Computed values

EAM (force field) gives W2Mo(001) (space group I4/mmm) (9.5-Å-thick slab) a surface energy of 3.21 J m-2.
HSEsol gives the (110) surface of tetragonal zircon BiVO4 (space group I41/amd) (7.7 Å film) a calculated E_gap of 3.33 eV.
PBE predicts that Mg2ZnO3(100) (space group C2/m) (19.2-Å-thick slab) has a VBM depth below vacuum of 5.15 eV.
LDA gives tetragonal hafnium dioxide a lattice parameter along the a axis of 3.527 angstrom, a c-axis lattice parameter of 5.075 angstrom, a density of 11.07 g/cc, a mean NN distance of 2.051 angstrom and a min. internuclear distance of 2.051 angstrom. In experiments on HfO2 (tetragonal, P42/nmc), the density is 10 g/cm³ (high-temperature form).
PBE gives a (11-20) slab of carborundum (SiC) (space group P3m1) (7.7-Å-thick slab) a surface energy of 2.58 J m-2. When SiC (phase not stated) is measured, the mean surface energy is 2.8 J/m² (ceramic).
r²SCAN predicts that NaLiSiH6 (space group F-43m) has a lattice parameter along the a axis of 6.976 angstrom.
LDA gives ZrTaN2 (space group C2/m) a calculated E_gap of 0.00 eV.
PBE+D3(BJ) gives MgCdI4 (space group C2/m) a formation energy per atom of -1.12 eV per atom.